Computed values

BaZnSbF [P4/nmm] by r2SCAN+rVV10 -> modulus of elasticity in shear 21 GPa, E 55 GPa
Li6CoAs8O24 [C2] by r2SCAN+U -> modulus of elasticity in shear 34 GPa, E 86 GPa
B7AsP6 [P3m1] by r2SCAN -> modulus of elasticity in shear 168 GPa, E 377 GPa
YTeF [P-6m2] by r2SCAN+rVV10 -> modulus of elasticity in shear 45 GPa, E 114 GPa
Zr2CoRu [Fm-3m] by r2SCAN -> modulus of elasticity in shear 70 GPa, E 183 GPa
Cu2Au3 [P4_132] by r2SCAN -> modulus of elasticity in shear 30 GPa, E 83 GPa
K2Sc6S9 [P-31m] by r2SCAN -> modulus of elasticity in shear 25 GPa, E 62 GPa
Li2RhAs [F-43m] by r2SCAN+rVV10 -> modulus of elasticity in shear 38 GPa, E 101 GPa
K3Fe2Co10As36 [P-1] by r2SCAN -> modulus of elasticity in shear 97 GPa, E 229 GPa
K3ZnW2O9 [P21/c] by r2SCAN+U -> modulus of elasticity in shear 8 GPa, E 23 GPa
defect pyrochlore TlTaO3 by PBEsol -> modulus of elasticity in shear 84 GPa, E 211 GPa
LuMnB2 [Pnma] by r2SCAN -> modulus of elasticity in shear 133 GPa, E 300 GPa
TiTc2 [I4/mmm] by r2SCAN -> modulus of elasticity in shear 117 GPa, E 303 GPa
LiEuAs [Pnma] by r2SCAN -> modulus of elasticity in shear 32 GPa, E 78 GPa
K2ZnZrSe3S [Pm] by r2SCAN -> modulus of elasticity in shear 20 GPa, E 52 GPa
Zr36Au17C18P [P-6m2] by PBEsol -> modulus of elasticity in shear 60 GPa, E 160 GPa
Zr2TaWC4 [R-3m] by r2SCAN -> modulus of elasticity in shear 208 GPa, E 504 GPa
Ce2Lu2O7 [Fd-3m] by r2SCAN -> modulus of elasticity in shear 82 GPa, E 212 GPa
Al2Cr2WO12 [P-1] by r2SCAN -> modulus of elasticity in shear 35 GPa, E 77 GPa
cubic CuTi2S4 by r2SCAN -> modulus of elasticity in shear 41 GPa, E 108 GPa
Rb8Zn4Ge4O15(O2) [P2_1] by r2SCAN -> modulus of elasticity in shear 25 GPa, E 65 GPa
CdBeSiS4 [I-4] by r2SCAN+rVV10 -> modulus of elasticity in shear 29 GPa, E 75 GPa
Ir5Si4 [P2_1/m] by r2SCAN -> modulus of elasticity in shear 98 GPa, E 259 GPa
TaWFeCoGeSi [P1] by r2SCAN -> modulus of elasticity in shear 123 GPa, E 312 GPa
SrTh13RuS13 [P4/mmm] by r2SCAN+rVV10 -> modulus of elasticity in shear 41 GPa, E 110 GPa
211 MAX phase vanadium aluminum carbide by r2SCAN -> modulus of elasticity in shear 139 GPa, E 333 GPa; vs lab value: shear modulus 116 GPa, Young's modulus 235 GPa
LiTi3O4 [C2/m] by r2SCAN -> modulus of elasticity in shear 81 GPa, E 217 GPa
YAl3C3 [P-31m] by r2SCAN -> modulus of elasticity in shear 117 GPa, E 278 GPa
Zr11Ge5O32 [P-4] by r2SCAN -> modulus of elasticity in shear 70 GPa, E 189 GPa
Al2S3 [C2/m] by r2SCAN -> modulus of elasticity in shear 46 GPa, E 116 GPa
CaMn7O12 [Im-3] by r2SCAN -> modulus of elasticity in shear 91 GPa, E 238 GPa
Ti9O17 [C2/m] by r2SCAN -> modulus of elasticity in shear 66 GPa, E 171 GPa